DFT results

With WC, we obtain for Ca₂Si₃B (R32) a DOS near EF (about ±0.4 eV) of 0.281 states/eV per atom.
Calculations on Nb on the W site in WReO₆ (P4/mmm) (1 in every 4 substituted) with PBEsol yield a DOS near EF (about ±0.4 eV) of 0.147 states/eV per atom.
Calculations on a neutral K antisite on the Bi site in Laves phase KBi₂ (simulation box of 24 atoms) with PBEsol (remark: doubtful: the k-mesh, or the interpolation on it, may be too coarse) yield a DOS near EF (about ±0.4 eV) of 0.277 states/eV per atom.
Calculations on SrCuSb (P6₃/mmc) with r2SCAN (remark: doubtful) yield a DOS near EF (about ±0.4 eV) of 0.089 states/eV per atom.
With r2SCAN, we obtain for TaSnSe4 (P-3m1) (remark: doubtful) a DOS near EF (about ±0.4 eV) of 0.500 states/eV per atom.
With r²SCAN+SOC, we obtain for a neutral Nb vacancy defect in a sheet of NbS₂ (simulation box of 36 atoms) a DOS near EF (about ±0.4 eV) of 0.558 states/eV per atom.
With optB88-vdW, we obtain for Ni₈Al₄BiSb₃ (Cm) a DOS near EF (about ±0.4 eV) of 0.430 states/eV per atom and a Ni₂AlBi–Ni₂AlSb mixing energy (Pmn21 endmembers as reference) of 10.87 meV/atom.
Calculations on C substituting for N (next to 2 Nb and 4 Ta) in TaNbN2 (Pmm2) (1 in 16) with LDA (remark: doubtful) yield a DOS near EF (about ±0.4 eV) of 0.176 states/eV per atom.
With PBEsol, we obtain for a neutral Ta vacancy in TaWMo (I4mm) (27-atom cell) a DOS near EF (about ±0.4 eV) of 0.639 states/eV per atom.
Calculations on Sb on the Nb site in NbC (F4̄3m) (1 in every 16 substituted) with TPSS yield a DOS near EF (about ±0.4 eV) of 0.462 states/eV per atom.
With PBEsol, we obtain for Cr3CuC (Pm-3m) (remark: doubtful: the average over energy may be far from the value at the Fermi level itself, and can even change the other way) a DOS near EF (about ±0.4 eV) of 1.245 states/eV per atom.
Calculations on a neutral Ti vacancy in ZrTiSi4 (Amm2) (30-atom cell) with optB88-vdW yield a DOS near EF (about ±0.4 eV) of 0.255 states/eV per atom.
Calculations on TiNbGe₄ (F222) with PBEsol yield a DOS near EF (about ±0.4 eV) of 0.348 states/eV per atom.
Calculations on a neutral Ge vacancy defect in BaAlGe (P6̄m2) (simulation box of 24 atoms) with r2SCAN yield a DOS near EF (about ±0.4 eV) of 0.563 states/eV per atom.
Calculations on Sb substituting for Si in MnP-type NiSi (Pnma) (1 in 16) with PBE yield a DOS near EF (about ±0.4 eV) of 0.291 states/eV per atom.
With revPBE, we obtain for Au substituting for Ni (next to 12 Ni) in Ni7Pt (Fm-3m) (14.3% Au) a DOS near EF (about ±0.4 eV) of 1.496 states/eV per atom, a spin polarisation near the Fermi level of -64.94 %, a total spin magnetic moment of the cell of 4.051 μB and a largest local magnetic moment (spin contribution) of 0.622 μB.